First-principles data

RbBiClF3 in C2/m
functional: r²SCAN
magnitude of e²qQ/h at the Bi site: 335 MHz
highest NQR transition frequency for Bi: 51.5 MHz
principal EFG component Vzz at the Cl site: 2.92 ×10²¹ V/m²
electric field gradient asymmetry η at the chlorine nucleus: 0.60
magnitude of e²qQ/h at the Cl site: 5.77 MHz
highest NQR transition frequency for Cl: 3.05 MHz

C17H16ClNO in P2_1
functional: r2SCAN+rVV10
magnitude of e²qQ/h at the N site: 3.59 MHz
highest NQR transition frequency for N: 2.94 MHz
principal EFG component Vzz at the Cl site: 34.8 ×10²¹ V/m²
electric field gradient asymmetry η at the chlorine nucleus: 0.14
magnitude of e²qQ/h at the Cl site: 68.8 MHz
highest NQR transition frequency for Cl: 34.5 MHz

C7H8BrNO2S in P2_1/c
functional: r2SCAN+rVV10
magnitude of e²qQ/h at the S site: 6.89 MHz
highest NQR transition frequency for S: 3.56 MHz
principal EFG component Vzz at the Br site: 73.4 ×10²¹ V/m²
electric field gradient asymmetry η at the bromine nucleus: 0.07
magnitude of e²qQ/h at the Br site: 548 MHz
highest NQR transition frequency for Br: 274 MHz

TiSb(PO4)3 in R3c
functional: r²SCAN
magnitude of e²qQ/h at the Sb site: 10.3 MHz
highest NQR transition frequency for Sb: 3.09 MHz
principal EFG component Vzz at the P site: -2.45 ×10²¹ V/m²
electric field gradient asymmetry η at the phosphorus nucleus: 0.55

CsEu(BH4)3 in P21212
functional: r²SCAN
magnitude of e²qQ/h at the Eu site: 51.1 MHz
highest NQR transition frequency for Eu: 14.8 MHz

LiMnSb in P4/nmm
functional: r²SCAN
magnitude of e²qQ/h at the Mn site: 9.13 MHz
highest NQR transition frequency for Mn: 2.74 MHz
principal EFG component Vzz at the Sb site: -1.99 ×10²¹ V/m²
electric field gradient asymmetry η at the antimony nucleus: 0.00
magnitude of e²qQ/h at the Sb site: 26.2 MHz
highest NQR transition frequency for Sb: 7.85 MHz

Pd2BiAs in R-3m
functional: r²SCAN
magnitude of e²qQ/h at the As site: 77.9 MHz
highest NQR transition frequency for As: 38.9 MHz

KMo2O2Cl6 in C2/m
functional: r2SCAN+U+rVV10
magnitude of e²qQ/h at the Mo site: 8.65 MHz
highest NQR transition frequency for Mo: 2.57 MHz
principal EFG component Vzz at the O site: -1.02 ×10²¹ V/m²
electric field gradient asymmetry η at the oxygen nucleus: 0.36
magnitude of e²qQ/h at the O site: 0.634 MHz
highest NQR transition frequency for O: 0.186 MHz

Sn4BiSbTe2 in P2/m
functional: r2SCAN+rVV10
magnitude of e²qQ/h at the Sb site: 41.1 MHz
highest NQR transition frequency for Sb: 11.9 MHz

In2AlAsSe3 in Cm
functional: r2SCAN+rVV10
magnitude of e²qQ/h at the As site: 59.3 MHz
highest NQR transition frequency for As: 32.1 MHz

Mn2RuSe4 in C2/m
functional: r²SCAN
magnitude of e²qQ/h at the Ru site: 38.7 MHz
highest NQR transition frequency for Ru: 11.6 MHz

KRuIO6 in P312
functional: r²SCAN
magnitude of e²qQ/h at the Ru site: 163 MHz
highest NQR transition frequency for Ru: 49.0 MHz
principal EFG component Vzz at the I site: 7.21 ×10²¹ V/m²
electric field gradient asymmetry η at the iodine nucleus: 0.00
magnitude of e²qQ/h at the I site: 120 MHz
highest NQR transition frequency for I: 36.0 MHz

VNi2Ru in I-4m2
functional: r²SCAN
magnitude of e²qQ/h at the Ru site: 36.9 MHz
highest NQR transition frequency for Ru: 11.1 MHz

CaPdGa3 in I4mm
functional: r²SCAN
magnitude of e²qQ/h at the Pd site: 42.4 MHz
highest NQR transition frequency for Pd: 12.7 MHz

Mn2CuAl in P4mm
functional: r²SCAN
magnitude of e²qQ/h at the Al site: 2.43 MHz
highest NQR transition frequency for Al: 0.730 MHz

CsBiSnBr6 in P312
functional: r2SCAN+rVV10
magnitude of e²qQ/h at the Bi site: 16.2 MHz
highest NQR transition frequency for Bi: 2.70 MHz
principal EFG component Vzz at the Sn site: -0.094 ×10²¹ V/m²
electric field gradient asymmetry η at the tin nucleus: 0.00
principal EFG component Vzz at the Br site: -16.5 ×10²¹ V/m²
electric field gradient asymmetry η at the bromine nucleus: 0.96